Calculated properties

According to HSE06, interstitial hydrogen paired with interstitial nitrogen (H_{i}–N_{i}) in monoclinic hafnia (space group P2_1/c) (net magnetization 1 μB (q = -1), 0 μB (q = -2), metastable geometry for q = -2) (remark: one charge is never the lowest (negative U); the same atoms are lower as another defect; such values missed their lab check) has an emission FWHM at 0 K for electron capture in charge state -1 of 0.61 eV.
At the HSE06 level, interstitial cadmium (Cd_{i}) in silicon-I (net magnetization 1 μB (q = +1), 0 μB (q = 0), metastable geometry for q = 0) (remark: one charge is never the lowest (negative U); such values missed their lab check) shows an emission FWHM at 0 K for electron capture in charge state +1 of 0.04 eV and a full width at half maximum of the emission band at 0 K for hole capture at charge 0 of 0.04 eV.
At the r2SCAN level, interstitial H next to interstitial H in 4H-SiC (space group P63mc) (net spin 1 μB at charge -1 and 0 μB at charge -2) (remark: one charge is never the lowest (negative U); the pair isn't bound at some charges; such values missed their lab check) shows an emission FWHM at 0 K for electron capture in charge state -1 of 0.52 eV and a full width at half maximum of the emission band at 0 K for hole capture at charge -2 of 0.34 eV.